Task: estimate the rev-vdW-DF2 result for Rh(acac)(cod) adsorbed on Rh(111) precovered with 5.1 O per nm² (1.57 nm² cell, acac: acetylacetonate, cod: 1,5-cyclooctadiene).
Answer: max. Rh-C bond length (adsorbate) 2.19 angstrom